r²SCAN+rVV10 run on α-cristobalite SiO2(101) slab bearing 4.9 single silanols (≡Si-OH) per square nanometer of surface, band of the symmetric C-H stretch of CH3 bonded to N (6 modes per cell) at the reacting site after the step O-H* + HfCp(NMe2)3 → O-Hf(NMe2)3* + CpH, supercell cross-section 1.6 nm² (remark: such values missed their lab check in r2SCAN+rVV10; the product may have lower forms) finished: harmonic vibrational frequency (intensity-weighted average) = 2940 1/cm, Morse-corrected vibrational frequency = 2807 1/cm, harmonic freq. (deuterated, H → D) = 2113 1/cm